Simulation summary

Formula	Symmetry	Theory	Result
Ca2SnS4	Pbam, #55	DFT-r2SCAN	elastic constant (C11) 108 GPa; elastic constant (C12) 44.2 GPa; elastic constant (C13) 33.6 GPa; elastic constant (C22) 83.2 GPa; elastic constant (C23) 46.1 GPa; elastic constant (C33) 110 GPa
Nb2GeC MAX phase	P63/mmc	DFT-r2SCAN	elastic constant (C11) 305 GPa; elastic constant (C12) 143 GPa; elastic constant (C13) 162 GPa; elastic constant (C33) 311 GPa; elastic constant (C44) 176 GPa
HoCd3	Cmcm, #63	DFT-r2SCAN	elastic constant (C44) 29.9 GPa; elastic constant (C55) 45.3 GPa; elastic constant (C66) 26.2 GPa
AgPdSbSe3	P212121	r2SCAN+rVV10	elastic constant (C11) 37.4 GPa; elastic constant (C12) 30.8 GPa; elastic constant (C13) 34.3 GPa; elastic constant (C22) 69.2 GPa; elastic constant (C23) 28.1 GPa; elastic constant (C33) 50.6 GPa
Ag6ScF12	R-3, #148	DFT-r2SCAN	elastic constant (C11) 75.5 GPa; elastic constant (C12) 48.6 GPa; elastic constant (C13) 62.6 GPa; elastic constant (C33) 115 GPa; elastic constant (C44) 15.5 GPa; elastic constant (C14) 0.2 GPa
NiPtCu6	P4/mmm, #123	DFT-r2SCAN	elastic constant (C11) 227 GPa; elastic constant (C12) 162 GPa; elastic constant (C13) 166 GPa; elastic constant (C33) 216 GPa; elastic constant (C44) 90.1 GPa; elastic constant (C66) 90.0 GPa
RbSbBrF3	P-1, #2	DFT-r2SCAN	elastic constant (C24) -0.3 GPa; elastic constant (C25) -0.9 GPa; elastic constant (C26) -0.4 GPa; elastic constant (C34) -3.1 GPa; elastic constant (C35) -2.2 GPa; elastic constant (C36) -0.7 GPa
C10H10Ag3N3O12S2	Pc	r2SCAN+rVV10	elastic constant (C11) 29.5 GPa; elastic constant (C12) 20.6 GPa; elastic constant (C13) 21.9 GPa; elastic constant (C22) 36.1 GPa; elastic constant (C23) 29.0 GPa; elastic constant (C33) 76.9 GPa